At the HSE06 level, the Bi_Si-Bi_Si associate in c-silicon (N↑ − N↓ equivalent to 0 μB at q = +2 and 1 μB at q = +1) (remark: one charge is never the lowest (negative U); the pair isn't bound at some charges; depends on the cell's size; such values missed their lab check) shows a Franck–Condon shift dFC in charge state +2, from the geometry of charge state +1 of 0.01 eV, a HR factor, q = +2, starting at the q = +1 geometry of 0.55, an effective phonon frequency ħΩ for charge state +2 in the +2/+1 configuration coordinate diagram of 25 meV, a Franck–Condon shift dFC in charge state +1, from the geometry of charge state +2 of 0.01 eV, a HR factor, q = +1, starting at the q = +2 geometry of 0.53 and an effective phonon frequency ħΩ for charge state +1 in the +2/+1 configuration coordinate diagram of 24 meV.
According to r²SCAN, Re on Al's site in α-Al2O3 (space group R-3c) (net spin 1 μB at charge +3 and 2 μB at charge +2) (remark: such values missed their lab check) has a Franck–Condon shift dFC in charge state +3, from the geometry of charge state +2 of 0.99 eV, a HR factor, q = +3, starting at the q = +2 geometry of 12, an effective phonon frequency ħΩ for charge state +3 in the +3/+2 configuration coordinate diagram of 68 meV, a Franck–Condon shift dFC in charge state +2, from the geometry of charge state +3 of 1.06 eV, a HR factor, q = +2, starting at the q = +3 geometry of 14 and an effective phonon frequency ħΩ for charge state +2 in the +3/+2 configuration coordinate diagram of 67 meV.
At the r²SCAN level, a Ge_Zn center in zinc-blende ZnS (N↑ − N↓ equivalent to 1 μB at q = +1 and 0 μB at q = 0) (remark: such values missed their lab check) shows a Franck–Condon shift dFC in charge state +1, from the geometry of charge state 0 of 0.53 eV, a HR factor, q = +1, starting at the q = 0 geometry of 17, an effective phonon frequency ħΩ for charge state +1 in the +1/0 configuration coordinate diagram of 30 meV, a Franck–Condon shift dFC in charge state 0, from the geometry of charge state +1 of 0.60 eV, a HR factor, q = 0, starting at the q = +1 geometry of 19 and an effective phonon frequency ħΩ for charge state 0 in the +1/0 configuration coordinate diagram of 30 meV.
At the HISS level, the Ga_In-V_In associate in cubic indium oxide (first In site 6-coordinate by O, mean 2.19 Å, second In site 6-coordinate by O, mean 2.19 Å, spin-only moments 1 μB (charge 0) and 0 μB (charge -1)) (remark: such values missed their lab check) shows a Franck–Condon shift dFC in charge state 0, from the geometry of charge state -1 of 1.60 eV, a HR factor, q = 0, starting at the q = -1 geometry of 44, an effective phonon frequency ħΩ for charge state 0 in the 0/-1 configuration coordinate diagram of 33 meV, a Franck–Condon shift dFC in charge state -1, from the geometry of charge state 0 of 1.61 eV, a HR factor, q = -1, starting at the q = 0 geometry of 46 and an effective phonon frequency ħΩ for charge state -1 in the 0/-1 configuration coordinate diagram of 33 meV.
At the HSE06 level, Hf on Ga's site next to a vacancy of Ga in β-Ga2O3 (space group C2/m) (on the Ga site with 4 O neighbours at a mean 1.84 Å and the Ga site with 4 O neighbours at a mean 1.84 Å, net spin 1 μB at charge -1 and 0 μB at charge -2, in a metastable form at charge -1) (remark: it has rearranged away from the named sites; one charge is never the lowest (negative U); such values missed their lab check) shows a Franck–Condon shift dFC in charge state -1, from the geometry of charge state -2 of 1.08 eV, a HR factor, q = -1, starting at the q = -2 geometry of 28, an effective phonon frequency ħΩ for charge state -1 in the -1/-2 configuration coordinate diagram of 33 meV, a Franck–Condon shift dFC in charge state -2, from the geometry of charge state -1 of 1.35 eV, a HR factor, q = -2, starting at the q = -1 geometry of 32 and an effective phonon frequency ħΩ for charge state -2 in the -1/-2 configuration coordinate diagram of 37 meV.
According to HSE06, a Cl_N center in wurtzite aluminum nitride (space group P6₃mc, No. 186) (N↑ − N↓ equivalent to 0 μB at q = +2 and 1 μB at q = +1) (remark: such values missed their lab check) has a Franck–Condon shift dFC in charge state +2, from the geometry of charge state +1 of 1.37 eV, a HR factor, q = +2, starting at the q = +1 geometry of 24, an effective phonon frequency ħΩ for charge state +2 in the +2/+1 configuration coordinate diagram of 52 meV, an effective phonon frequency ħΩ for charge state +1 in the +2/+1 configuration coordinate diagram of 55 meV and a FWHM at 0 K of the luminescence from hole capture by a centre of charge +1 of 0.68 eV.
At the HISS level, Sn on C's site next to interstitial H in C (space group Fd-3m) (net spin 0 μB at charge +1 and 1 μB at charge 0) (remark: the pair isn't bound at some charges; such values missed their lab check) shows a Franck–Condon shift dFC in charge state +1, from the geometry of charge state 0 of 1.75 eV and a Franck–Condon shift dFC in charge state 0, from the geometry of charge state +1 of 0.93 eV.
According to r²SCAN, a vacancy of Ga next to interstitial F in wurtzite GaN (space group P63mc) (net spin 0 μB at charge -2 and 1 μB at charge -3) (remark: a lower electronic state was found; one charge is never the lowest (negative U); such values missed their lab check) has a Franck–Condon shift dFC in charge state -2, from the geometry of charge state -3 of 1.53 eV.
At the r²SCAN level, the Si_Hf-W_Hf associate in monoclinic hafnium oxide (space group P2₁/c, No. 14) (total magnetization (μB): 2 for q = 0, 1 for q = -1, metastable minimum for q = -1) (remark: such values missed their lab check) shows a Franck–Condon shift dFC in charge state 0, from the geometry of charge state -1 of 1.01 eV, a HR factor, q = 0, starting at the q = -1 geometry of 39, an effective phonon frequency ħΩ for charge state 0 in the 0/-1 configuration coordinate diagram of 21 meV and an effective phonon frequency ħΩ for charge state -1 in the 0/-1 configuration coordinate diagram of 18 meV.
According to r²SCAN with HSE06 band edges, interstitial Au in zinc-blende GeSi (space group F-43m) (remark: a lower state may be missing; unreliable, as a larger cell changes the relaxation energy greatly) has a Franck-Condon shift dFC for capture of a hole by a center of charge 0 of 0.21 eV.
At the HISS level, the Si_As-V_As associate in zinc-blende gallium arsenide (space group F4̄3m, No. 216) (N↑ − N↓ equivalent to 0 μB at q = 0 and 1 μB at q = -1) (remark: one charge is never the lowest (negative U); such values missed their lab check) shows a Franck–Condon shift dFC in charge state 0, from the geometry of charge state -1 of 0.44 eV, a HR factor, q = 0, starting at the q = -1 geometry of 34, an effective phonon frequency ħΩ for charge state 0 in the 0/-1 configuration coordinate diagram of 13 meV, a Franck–Condon shift dFC in charge state -1, from the geometry of charge state 0 of 0.48 eV, a HR factor, q = -1, starting at the q = 0 geometry of 35 and an effective phonon frequency ħΩ for charge state -1 in the 0/-1 configuration coordinate diagram of 14 meV.
According to DD-r²SCAN, a F_O center in alpha-quartz germanium dioxide (total magnetization (μB): 1 for q = 0, 0 for q = -1, metastable minimum for q = 0) (remark: one charge is never the lowest (negative U); it has rearranged away from the named sites; such values missed their lab check) has a Franck–Condon shift dFC in charge state 0, from the geometry of charge state -1 of 2.63 eV and a Franck–Condon shift dFC in charge state -1, from the geometry of charge state 0 of 2.53 eV.
At the HISS level, a Co_Hf center in zircon-type hafnium silicate (N↑ − N↓ equivalent to 5 μB at q = 0 and 4 μB at q = -1) (remark: such values missed their lab check) shows a Franck–Condon shift dFC in charge state 0, from the geometry of charge state -1 of 1.19 eV, a HR factor, q = 0, starting at the q = -1 geometry of 31, an effective phonon frequency ħΩ for charge state 0 in the 0/-1 configuration coordinate diagram of 32 meV, a Franck–Condon shift dFC in charge state -1, from the geometry of charge state 0 of 1.51 eV, a HR factor, q = -1, starting at the q = 0 geometry of 37 and an effective phonon frequency ħΩ for charge state -1 in the 0/-1 configuration coordinate diagram of 36 meV.
According to HISS, a Mg_Ti center in anatase titanium dioxide (N↑ − N↓ equivalent to 1 μB at q = -1 and 0 μB at q = -2) (remark: one charge is never the lowest (negative U); such values missed their lab check) has a Franck–Condon shift dFC in charge state -1, from the geometry of charge state -2 of 1.63 eV, a HR factor, q = -1, starting at the q = -2 geometry of 37, an effective phonon frequency ħΩ for charge state -1 in the -1/-2 configuration coordinate diagram of 40 meV, a Franck–Condon shift dFC in charge state -2, from the geometry of charge state -1 of 1.77 eV, a HR factor, q = -2, starting at the q = -1 geometry of 36 and an effective phonon frequency ħΩ for charge state -2 in the -1/-2 configuration coordinate diagram of 45 meV.
According to r²SCAN, a vacancy of O next to interstitial H in HfZrO4 (space group Pc) (on the O site with 2 Hf + 1 Zr neighbours at a mean 2.11 Å, net spin 1 μB at charge +2 and 0 μB at charge +1, in a metastable form at charge +1) (remark: one charge is never the lowest (negative U); the pair isn't bound at some charges; such values missed their lab check) has a Franck–Condon shift dFC in charge state +2, from the geometry of charge state +1 of 0.87 eV, a HR factor, q = +2, starting at the q = +1 geometry of 26, an effective phonon frequency ħΩ for charge state +2 in the +2/+1 configuration coordinate diagram of 25 meV, a Franck–Condon shift dFC in charge state +1, from the geometry of charge state +2 of 0.77 eV, a HR factor, q = +1, starting at the q = +2 geometry of 23 and an effective phonon frequency ħΩ for charge state +1 in the +2/+1 configuration coordinate diagram of 24 meV.
According to r²SCAN, the Si_C-Fᵢ associate in 4H-silicon carbide (cubic-like C lattice site (k), N↑ − N↓ = 1 at charge +2 and 0 at charge +1 (moments in μB), local-minimum but not lowest-energy structure at charge +2) (remark: one charge is never the lowest (negative U); one charge would lose its carrier to a band; such values missed their lab check) has a Franck–Condon shift dFC in charge state +2, from the geometry of charge state +1 of 0.25 eV, a HR factor, q = +2, starting at the q = +1 geometry of 5.2, an effective phonon frequency ħΩ for charge state +2 in the +2/+1 configuration coordinate diagram of 37 meV, a Franck–Condon shift dFC in charge state +1, from the geometry of charge state +2 of 0.34 eV, a HR factor, q = +1, starting at the q = +2 geometry of 6.9 and an effective phonon frequency ħΩ for charge state +1 in the +2/+1 configuration coordinate diagram of 41 meV.
At the r²SCAN level, Ni on La's site in hexagonal La2O3 (space group P-3m1) (net spin 2 μB at charge -1 and 1 μB at charge -2, in a metastable form at charge -1) (remark: it has rearranged away from the named sites; such values missed their lab check) shows a Franck–Condon shift dFC in charge state -1, from the geometry of charge state -2 of 1.05 eV, a HR factor, q = -1, starting at the q = -2 geometry of 39, an effective phonon frequency ħΩ for charge state -1 in the -1/-2 configuration coordinate diagram of 22 meV, a Franck–Condon shift dFC in charge state -2, from the geometry of charge state -1 of 1.07 eV, a HR factor, q = -2, starting at the q = -1 geometry of 35 and an effective phonon frequency ħΩ for charge state -2 in the -1/-2 configuration coordinate diagram of 25 meV.
According to r²SCAN, the B_Si-V_N associate in beta-silicon nitride (N sublattice position coordinated by 3 Si atoms, mean separation 1.73 Å, total spin magnetization 1 μB (charge state +1), 0 μB (charge state 0)) (remark: one charge is never the lowest (negative U); from an extrapolated curve; such values missed their lab check) has a Franck–Condon shift dFC in charge state +1, from the geometry of charge state 0 of 1.29 eV and a HR factor, q = +1, starting at the q = 0 geometry of 34.
At the DD-r²SCAN level, an Oᵢ center in monoclinic zirconia (N↑ − N↓ equivalent to 0 μB at q = 0 and 1 μB at q = -1) (remark: a lower electronic state was found; one charge is never the lowest (negative U); from an extrapolated curve; such values missed their lab check) shows a Franck–Condon shift dFC in charge state -1, from the geometry of charge state 0 of 3.91 eV.
At the HISS level, Al on Sc's site in cubic Sc2O3 (space group Ia-3) (on the Sc site with 6 O neighbours at a mean 2.12 Å, net spin 1 μB at charge +1 and 0 μB at charge 0, in a metastable form at charge +1) (remark: from an extrapolated curve; such values missed their lab check) shows a Franck–Condon shift dFC in charge state +1, from the geometry of charge state 0 of 1.39 eV and a HR factor, q = +1, starting at the q = 0 geometry of 28.
At the DD-r²SCAN level, the As_Si-Zr_Si associate in alpha-quartz silica (N↑ − N↓ equivalent to 0 μB at q = +1 and 1 μB at q = 0) (remark: one charge is never the lowest (negative U); such values missed their lab check) shows a Franck–Condon shift dFC in charge state +1, from the geometry of charge state 0 of 3.43 eV and a Franck–Condon shift dFC in charge state 0, from the geometry of charge state +1 of 3.11 eV.
According to DD-r²SCAN, a Pᵢ center in zinc-blende indium phosphide (space group F4̄3m, No. 216) (N↑ − N↓ equivalent to 0 μB at q = +1 and 1 μB at q = 0) (remark: a lower electronic state was found; from an extrapolated curve; such values missed their lab check) has a Franck–Condon shift dFC in charge state 0, from the geometry of charge state +1 of 1.01 eV.
According to HSE06, a Ti_Y center in cubic yttrium oxide (space group Ia3̄, No. 206) (Y sublattice position coordinated by 6 O atoms, mean separation 2.28 Å, total spin magnetization 0 μB (charge state +1), 1 μB (charge state 0)) (remark: such values missed their lab check) has a Franck–Condon shift dFC in charge state +1, from the geometry of charge state 0 of 1.25 eV, a HR factor, q = +1, starting at the q = 0 geometry of 20, an effective phonon frequency ħΩ for charge state +1 in the +1/0 configuration coordinate diagram of 58 meV, a Franck–Condon shift dFC in charge state 0, from the geometry of charge state +1 of 1.26 eV, a HR factor, q = 0, starting at the q = +1 geometry of 22 and an effective phonon frequency ħΩ for charge state 0 in the +1/0 configuration coordinate diagram of 54 meV.
At the HISS level, the V_In-Hᵢ associate in monoclinic IGZO (InGaZnO₄) (space group P2/m, No. 10) (cation-ordered model, 6-fold O-coordinated In site, mean neighbour distance 2.19 Å, spin moment 1 μB at charge +1 and 0 μB at charge 0) (remark: one charge is never the lowest (negative U); such values missed their lab check) shows a Franck–Condon shift dFC in charge state +1, from the geometry of charge state 0 of 1.62 eV, a HR factor, q = +1, starting at the q = 0 geometry of 49, an effective phonon frequency ħΩ for charge state +1 in the +1/0 configuration coordinate diagram of 30 meV, a Franck–Condon shift dFC in charge state 0, from the geometry of charge state +1 of 1.69 eV, a HR factor, q = 0, starting at the q = +1 geometry of 50 and an effective phonon frequency ħΩ for charge state 0 in the +1/0 configuration coordinate diagram of 31 meV.
At the HISS level, a Cu_Ga center in zinc-blende gallium phosphide (N↑ − N↓ equivalent to 2 μB at q = 0 and 1 μB at q = -1) (remark: such values missed their lab check) shows a Franck–Condon shift dFC in charge state 0, from the geometry of charge state -1 of 0.13 eV, a HR factor, q = 0, starting at the q = -1 geometry of 6.6, an effective phonon frequency ħΩ for charge state 0 in the 0/-1 configuration coordinate diagram of 18 meV, a Franck–Condon shift dFC in charge state -1, from the geometry of charge state 0 of 0.15 eV, a HR factor, q = -1, starting at the q = 0 geometry of 6.9 and an effective phonon frequency ħΩ for charge state -1 in the 0/-1 configuration coordinate diagram of 19 meV.
According to r²SCAN, a Co_Al center in rhombohedral perovskite lanthanum aluminate (total magnetization (μB): 2 for q = 0, 3 for q = -1, metastable minimum for q = 0) (remark: a lower electronic state was found; such values missed their lab check) has a Franck–Condon shift dFC in charge state 0, from the geometry of charge state -1 of 1.00 eV, a HR factor, q = 0, starting at the q = -1 geometry of 18, an effective phonon frequency ħΩ for charge state 0 in the 0/-1 configuration coordinate diagram of 49 meV, a Franck–Condon shift dFC in charge state -1, from the geometry of charge state 0 of 1.07 eV, a HR factor, q = -1, starting at the q = 0 geometry of 19 and an effective phonon frequency ħΩ for charge state -1 in the 0/-1 configuration coordinate diagram of 49 meV.
At the HISS level, the Cu_Zn-V_O associate in wurtzite zinc oxide (space group P6₃mc, No. 186) (N↑ − N↓ equivalent to 0 μB at q = +1 and 1 μB at q = 0) (remark: a lower electronic state was found; one charge is never the lowest (negative U); from an extrapolated curve; such values missed their lab check) shows a Franck–Condon shift dFC in charge state 0, from the geometry of charge state +1 of 3.30 eV.
At the r²SCAN+rVV10 with HSE06 band edges level, a Co_Mo center in hexagonal molybdenum ditelluride (remark: unreliable, as a larger cell changes the relaxation energy greatly; this method missed its lab check on levels) shows a Franck-Condon shift dFC for capture of a hole by a center of charge -1 of 0.03 eV.